First-principles data

## HfSSe3Ta (P3m1, no. 156), neutral native Ta interstitial, 24-atom host supercell
r²SCAN+D3(BJ) results
maximum change in position of a host atom: 0.405 Å

## Ag15Pt (P-6m2, no. 187), neutral native Ag interstitial, 32-atom host supercell
r²SCAN results
maximum change in position of a host atom: 0.572 Å